[rev-vdW-DF2] the reaction BH2* → BH* + H* on Mo(110): d(B–H) at the transition state for the bond being cleaved = 1.79 angstrom, transition-state imaginary-mode wavenumber with immobile slab atoms, sign dropped = 706 cm^-1, net Bader charge of the adsorbate at the transition state = -0.81 e, ΔE_ZPE‡ for the forward reaction = -0.08 eV
[rev-vdW-DF2] the reaction BHN(C(CH3)(NCH3))(CH3)* → BN(C(CH3)(NCH3))(CH3)* + H* on Ru(0001): d(B–H) at the transition state for the bond being cleaved = 2.03 angstrom, transition-state imaginary-mode wavenumber with immobile slab atoms, sign dropped = 376 cm^-1, net Bader charge of the adsorbate at the transition state = -0.47 e, ΔE_ZPE‡ for the forward reaction = -0.08 eV